Simulation summary

According to RPBE, In2NiCo in P4/mmm has a net moment of 0.21 μB per atom.
At the PET-MAD-S 1.6 (machine-learned potential) level, ordered LiTa0.5Nb0.5O3 in R3 (strained +2.25% in shear between [11-20] and [0001]) shows an energy relative to the unstrained cell of 1.080 meV/atom and a shear stress of 1.531 GPa.
According to PBE+D3(BJ), Al2SeS in Cm has a mean distance from the Al site to its 4 nearest neighbours of 2.430 Å.
According to PBEsol, Nb3HfO8 in Cmmm (-0.8% strain applied along the [100] axis) has a density of states within about 0.4 eV of the Fermi level of 0.559 states/eV per atom, an energy relative to the unstrained cell of 1.021 meV/atom and a uniaxial stress, positive in tension of -2.660 GPa.